First-principles data

With PBEsol, we obtain for the Σ5 (430)/(100)[001] asymmetric tilt grain boundary in diamond-cubic Si (remark: not checked against measurements) a grain boundary formation energy of 0.352 J/m2.
With RPBE//r2SCAN+rVV10, we obtain for the reaction Sc (adatom) + Ga (top layer) → Sc (top layer) + Ga (adatom) (incorporation of an adatom) on clean GaN(10-10) (1.32 nm² cell) (remark: not checked against measurements) an incorporation energy (negative if favorable) of -1.68 eV.
With detailed balance with unit sticking on rev-vdW-DF2, we obtain for Mo(110) with adsorbed CH3CHCHC(CH3)O (remark: this method missed its lab check on binding energies) a log10(k_des/s⁻¹) at 200 °C of -13.4, a log10(k_des/s⁻¹) at 300 °C of -7.6 and a log10(k_des/s⁻¹) at 400 °C of -3.6.
With ωB97X-D3(BJ), we obtain for gaseous Zr(SH)3⁺ (singlet, cation of: tris(sulfanyl)zirconium) a net Hirshfeld charge on the Zr atom of 0.86 e and a net Hirshfeld charge of each SH group of 0.05 e.
Calculations on a free-standing (100) film of 8 cation layers cut from tetragonal (P42/nmc) ZrO2 (indexed on a 3.6 × 3.6 × 5.2 Å cell, with 4 H2O taken up on each face per 37 Å² cell) with LDA on r2SCAN+rVV10 geometries (remark: the same calculation in r2SCAN+rVV10 missed its lab check) yield a surface energy (mean of both faces, relative to the crystal and free H2O at 0 K) of -0.90 J/m2.
Calculations on the mean line of the regular Al atoms 3 to 5.5 Å from the metal in the amorphous Al2O3 in a stack of amorphous Al2O3 between W(110) electrodes with PBEsol on r2SCAN geometries (remark: one small model of the interface; the stack has a lower, rebuilt form; the frozen core made Al's shifts 12% off in test molecules) yield an atom-to-atom standard deviation σ of the Al 2p chemical shift (initial state) of 0.36 eV.
Calculations on interstitial H next to interstitial O in HfZrO4 (Pc) (an ordered alloy, in its lowest form at each charge) with HSE06 (remark: not checked against measurements) yield a lowest diagonal component of the elastic dipole tensor in its principal axes, for charge state -1 and a Fermi level at the valence band edge (positive if it swells the crystal) of 7.4 eV, an intermediate principal value of the elastic dipole tensor (positive = expansive) for charge state -1, Fermi level at the VBM of 12.4 eV and a maximum principal elastic dipole, charge -1, E_F − E_VBM = 0 (positive for expansion) of 18.8 eV.
With r2SCAN+rVV10, we obtain for the reaction Si-O + HBr → Si-Br + H-O of one molecule with one Si-O bond in amorphous Si2N2O network (at one 1.6 Å bond picked as typical, with the attacked Si bonded to 3 O and 1 N, and the leaving O to 2 Si at an angle of 145° to the bond, before the molecule comes) (remark: a learned potential made the glass) a Bader effective charge of the Si being attacked of 3.23 e and a Bader charge on the leaving O atom of -1.65 e.
With HSE06 on r2SCAN+rVV10 geometries, we obtain for Pca2₁ HfO2 with 6.25% Ti on the cation sites ((111) film at -3% biaxial strain, one quasi-random Hf30Ti2O64 cell) (remark: not checked against measurements) a calculated VBM–CBM gap (counting any defect levels) of 4.75 eV.
Calculations on an O atom (bonded to 3 In and 1 Ga; 3.57 Å from the defect) at an O vacancy holding one H (charge -1; as H on metal; the missing O was bonded to 1 In and 2 Ga; nearest metals Ga at 1.9 Å, Ga at 2.0 Å, In at 2.2 Å, In at 3.1 Å and Ga at 3.2 Å) in amorphous In-Ga-O with In:Ga = 1:1 with r²SCAN (remark: such values missed their lab check; a learned potential made the glass; it may ionize in a larger cell; metals trap two of the electrons, and in HSE06 such forms are almost never as stable as charge +1) yield a ¹⁷O quadrupole coupling C_Q (eQV_zz/h) of 2.69 MHz and a η_Q of 0.32.
With r²SCAN, we obtain for a Ga atom (bonded to 4 O; 3.54 Å from the defect) at an O vacancy holding one H (charge +1; as H on metal; the missing O was bonded to 2 Ga and 1 Zn; nearest metals Ga at 1.8 Å, Zn at 2.3 Å, Ga at 2.3 Å, Zn at 3.1 Å and Ga at 3.1 Å) in amorphous In-Ga-Zn oxide (In:Ga:Zn = 1:3:6) (remark: such values missed their lab check; a learned potential made the glass) a gallium-71 quadrupolar coupling C_Q of 13.6 MHz and a η_Q of 0.50.
Calculations on an O atom (neighbours Ga at 1.86 Å (which has 4 O), Ga at 1.87 Å (4 O), In at 2.23 Å (5 O)) in underdense amorphous InGaZnO4 of density 5.24 g/cm³ (defect-free, quenched sample 3, 1 eV broadening, energy scale calibrated to ZnO's measured peak) with LAK with a full core hole on r2SCAN geometries (remark: such values missed their lab check; a learned potential made the glass) yield an O K-edge onset energy (σ = 0.25 Mb) of 532.49 eV, a normalized first moment of the O K-edge XAS spectrum over 528–548 eV of 538.22 eV, an O K-edge XAS peak position (1st of 2 peaks) of 534.0 eV and an energy of the 2nd of 2 peaks in the O K-edge XANES of 535.7 eV.